We ran DFT (r2SCAN) on the fcc Rh(111) / melt-quenched W2N (≈ 10 Å) / fcc Rh(111) trilayer (lowest-energy sample out of 3 small ones, listed bottom-up, close-packed directions aligned, the two leads aligned) (remark: a learned potential made the glass) and found that its σ_Bader(Rh, bottom) is -3.9 e/nm², its Bader charge per area on the W2N (positive = electron deficit) is 7.9 e/nm² and its net Bader charge per unit area of the upper Rh is -4.1 e/nm².